First-principles data

r2SCAN+rVV10 gives Br12MoSc7 (No. 148) (remark: the magnetic order is undecided) a maximum local magnetic moment of 0.33 μ_B, a Js of 0.00 T and an energy gain of the FM state over the most stable alternative spin configuration of -2 meV per magnetic atom.
DFT (r2SCAN) gives yttrium tungstate (01-12) (No. 167) an E_surf of 0.40 J/m².
DFT (r2SCAN) predicts that B3BeLaRe (No. 65) has a bulk modulus K of 178 GPa.
hybrid DFT (HSE06) gives In2Al2Si11C11O6 (P3m1) a theoretical smallest valence-to-conduction band separation at the same k-point of 2.99 eV and a theoretical band gap in the presence of spin-orbit coupling of 2.52 eV.
hybrid DFT (HSE06) predicts that Ge7O16Po (No. 3) has a theoretical smallest valence-to-conduction band separation at the same k-point of 4.58 eV, a D_calc of 4.12 g/cm3 and a decomposition energy ΔEd (compound minus competing phases) of 73 meV per atom.
DFT (r2SCAN) predicts that Li9N16Ta11 (No. 166) has a bulk modulus K of 197 GPa.
HSEsol predicts that Ge15Sb32TeZn16 (No. 81) has a D_calc of 5.65 g/cm3 and a decomposition energy ΔEd (compound minus competing phases) of 57 meV per atom.
DFT (r2SCAN) gives ZrSi2-type Ge2Lu a mean atomic volume of 20.0 Å3/atom.
DFT (r2SCAN) predicts that KBa7Sr7Cm(O2)16 (P1) has a bulk modulus K of 76 GPa.
DFT (r2SCAN) gives zirconium diphosphide (210) (No. 62) a vacuum work function of 4.11 eV.
DFT (r2SCAN) predicts that O8SbZr3 (-411) (No. 1) has an E_surf of 1.13 J/m².
DFT (r2SCAN) predicts that Ir2SbSn2 (10-11) (No. 194) has a vacuum work function of 4.73 eV.
DFT (r2SCAN) predicts that LiN5Ta3Ti (No. 5) has a minimum plasma frequency over all directions of 0.52 eV, a free-carrier plasma frequency along the direction where it is highest of 1.21 eV, an unscreened plasma frequency along a of 1.21 eV, an intraband plasma frequency for b-axis polarisation of 0.79 eV, a plasma frequency along the c axis of 0.52 eV and a root-mean-square band velocity at EF of 2.39 10⁵ m/s.
DFT (r2SCAN) predicts that C3S6Tm8 (No. 162) has a D_calc of 7.91 g/cm3 and a decomposition energy ΔEd (compound minus competing phases) of 20 meV per atom.
DFT-PBEsol predicts that GeOs2Si2 (No. 60) has a bulk modulus K of 227 GPa.
DFT (r2SCAN) predicts that C8CaHf4Nb6Sn4 (No. 10) has a D_calc of 8.52 g/cm3, an energy of cohesion of 6.79 eV atom⁻¹ and a Fermi-level density of states of 0.211 per eV per atom.
DFT (r2SCAN) gives CaHf3N4 (No. 65) a magnetization M of 0.00 μB per atom.
DFT (r2SCAN) gives As2Mg4Se (110) (No. 227) (remark: may be polar) an E_surf of 0.79 J/m².
DFT (r2SCAN) gives MoO12Y6 (No. 148) a heat of formation of -3.56 eV atom⁻¹.
DFT (r2SCAN) predicts that Ag2Hg2S2Se3Si (No. 5) has a mean atomic volume of 24.9 Å3/atom.
DFT (r2SCAN) gives FeMnSi2Te2 (No. 12) a magnetization M of 0.85 μB per atom.
rev-vdW-DF2 predicts that molybdenum trisulphide (No. 11) has an interlayer slip barrier per unit area of 1.89 meV/Å² and a barrier height for layer gliding (at the higher-barrier gap where there are two) of 1.89 meV/Å².
r2SCAN+rVV10 gives K6Au2HgO2 (Fd-3m) a mean atomic volume of 27.4 Å3/atom.
DFT (r2SCAN) gives AlMn2Si2 (No. 12) a rigidity modulus of 59 GPa and a Young's modulus E of 149 GPa.